crystal; symmetry; case; method; maximum distance from Se to its first-shell neighbors [Å]; average transverse strain [%]
Cd4SSe2Te; Cm; -1% uniaxial strain along [010]; PBE; 2.702; 0.338